Co4HfSc3 (Pmmm) (spins alternating (010) planes) was studied in PBEsol (remark: doubtful), where its average DOS within approximately ±0.4 eV of the Fermi level equals 0.683 states/eV per atom, its largest atomic spin magnetic moment equals 0.000 μB and its DOS spin polarization near EF equals 17.02 %. HfZrTaTe6 (P3m1) was studied in r2SCAN+D3(BJ), where its average DOS within approximately ±0.2 eV of the Fermi level equals 0.402 states/eV per atom. Within MACE-MPA-0 (machine-learned potential), YHfPt6 (P4/mmm) is found to have a minimum optical phonon frequency ω_min at the Γ point (imaginary modes negative) of 83.78 cm⁻¹. Within HSE06, Rb2MnBr4 (Fmmm) (-2% uniaxial strain along [001]) is found to have a largest atomic spin magnetic moment of 4.503 μB. Within MACE-MPA-0 (machine-learned potential), SrIrRhO6 (P-31m) is found to have an average volume per atom of 14.5 Å3/atom. Within PBEsol, In2Ga4AlSb7 (R3m) is found to have a formation energy of -0.08 eV/atom. InO3Sc (R-3) was studied in HSE06, where its computed smallest direct gap equals 4.614 eV. Within LDA, ScSbS (P4/nmm) (remark: doubtful: it includes the strain energy of another functional's geometry) is found to have a formation energy of -1.20 eV/atom. Within SevenNet-l3i5 (machine-learned potential), BrCl5CrCs2K (I4mm) is found to have an average volume per atom of 32.6 Å3/atom. Within AM05, C3N4Ti5Zr2 (R3m) is found to have an average DOS within approximately ±0.4 eV of the Fermi level of 0.318 states/eV per atom. wolframite-type magnesium tungstate (P2/c) was studied in mBJ, where its directional harmonic mean hole mass ⟨1/mh*⟩⁻¹ equals 3.056 m0. Nb3O6Sn (P6322) was studied in MS-B86bl (remark: doubtful: it includes the strain energy of another functional's geometry), where its formation energy equals -2.05 eV/atom.